{"compound": "NbBC", "space_group": "No. 187", "method": "HSE06", "volume [Å³ per atom]": 9.1}
{"compound": "Bi3Sb3S4Te5", "space_group": "No. 1", "method": "PET-OMAD-S+D3(BJ) (machine-learned potential)", "volume [Å³ per atom]": 27.3}
{"compound": "La3PSe2", "space_group": "No. 71", "method": "r2SCAN", "volume [Å³ per atom]": 28.3}
{"compound": "Y6Bi3TeSe2", "space_group": "No. 12", "method": "r2SCAN", "volume [Å³ per atom]": 28.6}
{"compound": "Au7Cu2", "space_group": "No. 189", "method": "PBEsol", "volume [Å³ per atom]": 16.0}
{"compound": "CuClI", "space_group": "No. 12", "method": "r²SCAN+D3(BJ)", "volume [Å³ per atom]": 25.9}
{"compound": "Ti4GaSn", "space_group": "No. 187", "method": "PET-OMAD-S (machine-learned potential)", "volume [Å³ per atom]": 16.7}
{"compound": "Cu2Si", "space_group": "P-62m", "method": "PBEsol", "volume [Å³ per atom]": 11.9}
{"compound": "In4Sn4Bi3Sb", "space_group": "No. 156", "method": "PBEsol", "volume [Å³ per atom]": 29.1}
{"compound": "Ni2Cu7", "space_group": "No. 162", "method": "PBEsol", "volume [Å³ per atom]": 11.0}
{"compound": "ordered Mg2Si0.5Ge0.5O4", "space_group": "No. 156", "method": "rigid-ion Morse (force field)", "volume [Å³ per atom]": 11.1}
{"compound": "ZrPtAl", "space_group": "No. 189", "method": "PET-MAD-S 1.6 (machine-learned potential)", "remark": "doubtful: it relaxed to a cell whose proportions differ from the given one's by over 8%", "volume [Å³ per atom]": 17.8}
{"compound": "Mo2Ni", "space_group": "No. 140", "method": "EAM (force field)", "volume [Å³ per atom]": 14.2}
{"compound": "Zr8MoWGe6", "space_group": "I-42m", "method": "HSE06", "volume [Å³ per atom]": 18.3}
{"compound": "YCu2AlGa", "space_group": "No. 42", "method": "MS0", "volume [Å³ per atom]": 16.9}
{"compound": "Ba3Ag3Al2CdGe6", "space_group": "F222", "method": "PET-OMAD-S (machine-learned potential)", "volume [Å³ per atom]": 22.3}